Calculated properties

At the PW91 level, a neutral germanium monovacancy (site 1 of 6) in SnSiGe2 [Pm, monoclinic] (relative to the pure elements, supercell of 24 atoms) (remark: doubtful: it includes the strain energy of another functional's geometry) shows an energy of formation of 0.83 eV.

At the GGA-PBEsol level, a neutral Se vacancy (site 3 of 4) in Hg4TiGeSe8 [C2] (28-atom cell, from the pure elements) shows an energy of formation of 1.63 eV.

At the SevenNet-0 (machine-learned potential) level, a neutral yttrium monovacancy in zinc blende yttrium mononitride (32-atom supercell, Y-rich conditions) shows an energy of formation of 7.76 eV.

At the SevenNet-0 (machine-learned potential) level, a neutral indium monovacancy in indium(III) antimonide (InSb) [P3m1, trigonal] (36-atom supercell, In-rich conditions) shows an energy of formation of 1.22 eV.

At the rev-vdW-DF2 level, a neutral tellurium monovacancy (next to 3 Ga) in Ge2SbGaTe5 [P3m1, trigonal] (relative to the pure elements, supercell of 36 atoms) shows an energy of formation of 1.00 eV.

At the PBE+D3(BJ) level, a neutral Cl vacancy in fluorite-type SrCl2 [Fm-3m] (24-atom cell, Sr-rich) (remark: doubtful: it includes the strain energy of another functional's geometry) shows an energy of formation of 0.73 eV.

At the GGA-PBE level, a neutral gold-on-sodium antisite in NaAu2 [I4_1/amd, tetragonal] (biaxially strained by -0.5% in the (001) plane, supercell of 24 atoms, sodium-rich) shows an energy of formation of 1.77 eV.

At the LAK level, a neutral nitrogen monovacancy in Ti3CN2 [P-3m1, trigonal] (relative to the pure elements, supercell of 24 atoms) (remark: doubtful: it includes the strain energy of another functional's geometry) shows an energy of formation of 2.99 eV.